Computed values

## a free-standing (010) film of 4 cation layers cut from polar orthorhombic (Pca21) HfO2, polar axis c, bare
HSE06 on r2SCAN+rVV10 geometries results
remark: not checked against measurements; it may have no barrier to the lower form; only metastable; the k-mesh can miss a band edge
ionisation energy (mean of both faces): 8.16 eV
electron affinity (mean of both faces): 2.78 eV
calculated band gap (counting any surface states): 5.39 eV

## amorphous SiO2 with 4.1 OH groups/nm², C atom (in C6H6N; bonded to 2 C and N) of the adsorbed product of the step OH* + aniline → NHPh* + H2O, θ = 0.69 nm⁻²
HSE06 ΔSCF on r2SCAN+rVV10 geometries results
remark: its lab check passed, but had no case like this; one small patch, and a learned potential made the glass; the surface is metastable, as it has a lower form; the product may have lower forms
core-level C 1s binding energy (from the vacuum level of the adsorbate-free surface, calibrated to one measured line): 291.42 eV

## S at the Mo/TiN coincidence phase boundary, (110) plane of Mo against the N-terminated (111) plane of TiN, Γ = 1/0.98 atoms/nm², 14:13 interface supercell, twisted by 0.8°, TiN lattice strained 0.2% and -2.7%
RPBE results
remark: the same calculation in r2SCAN missed its lab check; an idealized interface, with no sites tried inside the TiN; the fracture surfaces are metastable
Rice-Wang change in the work of separation per solute atom (negative if embrittling) (solute on the Mo fracture surface): -3.83 eV

## surface-fluorinated β-Ga2O3(010), 11.6 F nm⁻², reaction Ga* + 3 F* + 2 Al(CH3)3(g) → Ga vacancy + GaF(CH3)2(g) + 2 AlF(CH3)2(g) at a top Ga atom (originally bonded to 3 F and 2 O), in-plane supercell area: 1.37 nm2
RPBE//r2SCAN+rVV10 results
remark: r2SCAN+rVV10 missed its lab check on which materials etch; the surface is metastable, as it has a lower form
overall reaction energy per atom removed: -0.40 eV